{"compound": "rhombohedral CaMgZn17", "space_group": "R3m, #160", "method": "r2SCAN meta-GGA", "resistivity times mean free path along worst axis [×10⁻¹⁶ Ω m²]": 15.3}
{"compound": "hexagonal Hf3FeAl3Si2", "space_group": "P-62m, #189", "method": "r2SCAN meta-GGA", "largest spin moment within a sphere [μB]": 0.99}
{"compound": "SrPd6Al4", "space_group": "P-6m2", "method": "r2SCAN meta-GGA", "interband ε2 (0.5 eV)": 107, "interband ε2 (0.75 eV)": 46, "interband ε2 (1 eV)": 32, "interband ε2 (1.25 eV)": 26, "interband ε2 (1.5 eV)": 23, "interband ε2 (2 eV)": 12}
{"compound": "B19 ZrPd", "method": "r2SCAN meta-GGA", "unscreened plasma energy of free electrons [eV]": 5.32, "least unscreened plasma energy over polarisations [eV]": 4.69, "lowest plasmon [eV]": 12.23, "plasmonic quality −ε1/ε2 at 633 nm": 0.52, "sunlight absorbed by an opaque piece [%]": 39, "daylight through a 10 nm film [%]": 38}
{"compound": "Na2GeP2", "space_group": "Ibam", "method": "r²SCAN shifted to the HSE06 gap", "calculated onset above band gap [eV]": 0.69, "onset of direct absorption at 10 per μm [eV]": 2.51, "direct absorption at 589 nm [per μm]": 0.63, "efficiency of an ideal solar cell 0.5 μm thick by direct absorption [%]": 13.6}
{"compound": "LiErW2O8", "space_group": "P2/c", "method": "r2SCAN meta-GGA", "bulk modulus [GPa]": 98}
{"compound": "tetragonal LaTa2Ru3", "space_group": "P4/mmm, #123", "method": "r2SCAN meta-GGA", "unscreened plasma energy of free electrons [eV]": 4.50, "least unscreened plasma energy over polarisations [eV]": 4.13, "lowest plasmon [eV]": 12.29, "sunlight absorbed by an opaque piece [%]": 43, "daylight through a 10 nm film [%]": 16, "width of hyperbolic range [eV]": 0.00}
{"compound": "orthorhombic NaAg3F4", "space_group": "Pmmn, #59", "method": "r²SCAN shifted to the HSE06 gap", "calculated onset above band gap [eV]": 0.94, "onset of direct absorption at 10 per μm [eV]": 3.87, "direct absorption at 589 nm [per μm]": 0.00, "efficiency of an ideal solar cell 0.5 μm thick by direct absorption [%]": 4.2}
{"compound": "rhombohedral Cu2Cr3GeS8", "space_group": "R-3m, #166", "method": "r2SCAN meta-GGA", "states at the Fermi level per eV per atom of its element (Cu 3d)": 0.57, "states at the Fermi level per eV per atom of its element (Cr 3d)": 0.23, "states at the Fermi level per eV per atom of its element (Ge 4s)": 0.012, "states at the Fermi level per eV per atom of its element (Ge 4p)": 0.027, "states at the Fermi level per eV per atom of its element (S 3p)": 0.36}
{"compound": "hexagonal CaNi2Sn", "space_group": "P6_3/mmc, #194", "method": "r2SCAN meta-GGA", "wavelength (dip in reflectance) [nm]": 580, "reflectance (dip in reflectance) [%]": 42}
{"compound": "hexagonal LaIr3AuB", "space_group": "P6/mmm, #191", "method": "r2SCAN meta-GGA", "states at Fermi level with spin-orbit coupling [per eV per atom]": 0.73}
{"compound": "orthorhombic Sr3Rh", "space_group": "Cmcm, #63", "method": "r²SCAN+rVV10", "states at the Fermi level per eV per atom of its element (Sr 4d)": 0.54, "states at the Fermi level per eV per atom of its element (Rh 4d)": 0.31}